First-principles data

compound & symmetry & case & theory & result \\
\hline
NbP & #225 & - & GGA-PBE & shear modulus (Hill average) 84.41 GPa; Young's modulus (Hill average) 217.2 GPa; elastic constant C11 406.7 GPa; elastic constant C12 50.96 GPa; elastic constant C44 48.59 GPa \\
Zn2SiO4 phase II & - & under uniaxial strain of +3.6% in the [001] direction & rigid-ion Morse (force field) & energy relative to the unstrained cell 3.060 meV/atom; uniaxial stress, positive in tension 2.396 GPa \\
RuTiCN & #186 & same cell size and shape as RuCrCN & r²SCAN & density of states within about 0.2 eV of the Fermi level 0.350 states/eV per atom \\
Ge2As2Te5 & #164 & (0001) in-plane biaxial strain of +1.2% & rVV10 & strain normal to the (0001) plane -1.233 % \\
K3Re2OBr10 & #139 & - & GGA-PBE & largest spin moment on one atom 0.961 μB \\
HfGeSi2O8 & I-4m2 & -3% biaxial strain in the (001) plane, other dimensions held & LAK & hole mass (harmonic mean over directions) 1.830 m_e \\
Al2B3N4Sb & #8 & - & PET-OMAD-S (machine-learned potential) & energy of formation -0.56 eV/atom \\
MgZnCl4 & Cmmm & - & RPBE & mean electron mass 0.40 m_e \\